Computed values

Compound & Space group & System & Functional & Substitution energy [eV] \\
\hline
Ba$_2$Nb$_5$O$_9$ & P4/mmm, no. 123 & scandium incorporated on the niobium sublattice (5-fold site), 1 in every 10 substituted & HSE06 & -2.03 \\